Simulation summary

Crystal	Symmetry	System	Theory	Remark	Result	expt.
Ti₂CoGa	P4/mmm	nickel substituting for cobalt (NiCo), on 1 of 8 sublattice sites	DFT-PBEsol	-	D(E) averaged from about 0.4 eV below to about 0.4 eV above EF 1.024 states/eV per atom	-
LaVO₄ (lanthanum orthovanadate)	I4₁/a	(001) slab, thickness t = 11.9 Å	r2SCAN+SOC	-	theoretical minimum vertical band gap 3.434 eV	-
ordered Ta₂.₅Nb₁.₅CN	P3m1	neutral vacancy on the niobium sublattice (VNb) (site 2 of 3), 48-atom supercell	DFT-PBEsol	-	D(E) averaged from about 0.4 eV below to about 0.4 eV above EF 0.407 states/eV per atom	-
MoN2	P-6m2	(11-20) surface, 11.5 Å film	vdW-DF3-opt1	-	work function 3.66 eV	-
Sc₂Mn₂Ga₂C(010) slab	C2/m	thickness t = 6.6 Å	DFT (r2SCAN)	doubtful: the reference from which the result counts may be unsound	surface energy per unit area 1.55 J/m^2	-
Nb₄ZnSi	P4/mcc	germanium substituting for silicon (GeSi), on 1 of 4 sublattice sites	hybrid DFT (HSE06)	-	substitution energy 0.63 eV	-
ZrAgAl(001) slab	Cmcm	thickness t = 10.8 Å	r2SCAN+SOC	-	D(E) averaged from about 0.2 eV below to about 0.2 eV above EF 0.609 states/eV per atom	-
SnGe₁₃	Imm2	neutral vacancy on the germanium sublattice (VGe) (site 3 of 7), 28-atom supercell	vdW-DF3-opt2	doubtful: a label or description may not fit the structure that was computed	D(E) averaged from about 0.4 eV below to about 0.4 eV above EF 0.233 states/eV per atom	-
K₂H₂AlOF₅	Cmcm	lead substituting for aluminum (PbAl), on 1 of 4 sublattice sites	r2SCAN+rVV10	-	total magnetic moment per cell 1 Bohr magnetons; maximum local spin moment 0.226 Bohr magnetons	-
CdS	Cm	Hg substituting for Cd (site 6 of 6), 1 in 18	hybrid DFT (HSE06)	-	theoretical widest band gap in the vicinity of the Fermi level 2.001 eV; theoretical HOMO-LUMO energy gap ΔEHL 2.001 eV	undoped CdS (wurtzite, P63mc): band gap = 2.45 eV
Rb2OsO2F4	C2/m	-	DFT-PBEsol	doubtful: two programs disagree under PBEsol	average volume per atom 15.9 Å^3/atom	-
KAlTi₂O₆(100) slab	C2/c	thickness t = 8.4 Å	hybrid DFT (HSE06)	-	surface energy per unit area 1.27 J/m^2	-
Ti₂WMn₃	P4/mmm	-	SevenNet-l3i5 (machine-learned potential)	-	shear modulus (VRH average) 60.97 GPa; VRH Young's modulus 169.3 GPa; C11 296.1 GPa; C12 239.9 GPa; C13 208.5 GPa; C33 374.5 GPa	-
Na2ScCrSe4	P2/m	Cd substituting for Cr, 1 in 4	PBEsol+DMFT	-	max. long-lived d moment (PM state) 3.287 Bohr magnetons; largest instantaneous d-shell moment m_inst 3.491 Bohr magnetons	-
TiSnPt₂Se₈	-	vanadium substituting for platinum (site 1 of 2) in a sheet, on 1 of 6 sublattice sites	DFT-PBEsol	-	total magnetic moment per cell 0.999 Bohr magnetons; maximum local spin moment 0.948 Bohr magnetons	-
Ca₂Pt₃CuAl₄	C222	nickel substituting for aluminum (NiAl) (site 1 of 3), on 1 of 12 sublattice sites	r2SCAN+rVV10	-	D(E) averaged from about 0.4 eV below to about 0.4 eV above EF 0.469 states/eV per atom	-
Mg₃IrCu₂	P3̄m1	neutral vacancy on the iridium sublattice (VIr), 48-atom supercell	r2SCAN+rVV10+SOC	-	D(E) averaged from about 0.4 eV below to about 0.4 eV above EF 0.314 states/eV per atom	-
CeRuAsO(101) slab	P4/nmm	thickness t = 3.6 Å	DFT-PBEsol	-	net magnetization 0.00 μB/atom	-
Ca₂Pt₃InAl₄	P4̄m2	yttrium substituting for calcium (YCa), 12.5% Y-doped	DFT (r2SCAN)	-	D(E) averaged from about 0.4 eV below to about 0.4 eV above EF 0.451 states/eV per atom	-
Nb6MoMn	Cmmm	-	DFT (r2SCAN)	-	lattice parameter a 6.397 Å; cell length b 13.06 Å; unit-cell edge length c 3.203 Å; ρ 8.791 g cm⁻³; mean distance to the closest neighbouring atom 2.751 Å; average distance between Nb and its 14 nearest neighbours 2.986 Å	-
Ta₄IrCo	P4/mcc	neutral vacancy on the tantalum sublattice (VTa), 24-atom supercell, referenced to the pure elements	hybrid DFT (HSE06)	doubtful: it includes the strain energy of another functional's geometry	defect formation energy 3.82 eV	-
Zr₂Ti₂BiSb	I4mm	-	PET-MAD-S 1.6 (machine-learned potential)	without LO-TO splitting	highest phonon wavenumber at q = 0 (without LO–TO splitting) 277 cm-1	-
CdIn₂O₄ (cadmium indium oxide)	I4₁/amd	niobium substituting for indium (NbIn), on 1 of 8 sublattice sites	AM05	doubtful: the moment doesn't fit the electron count, so bands are partly filled on this k-mesh	total magnetic moment per cell 0.776 Bohr magnetons; maximum local spin moment 0.536 Bohr magnetons	-
ordered Sn₁.₅Si₁.₅N₄	C2	neutral vacancy on the nitrogen sublattice (VN) (site 3 of 4), 28-atom supercell	r2SCAN0	-	theoretical HOMO-LUMO energy gap ΔEHL 1.982 eV; total magnetic moment per cell 0.993 Bohr magnetons; maximum local spin moment 0.181 Bohr magnetons	-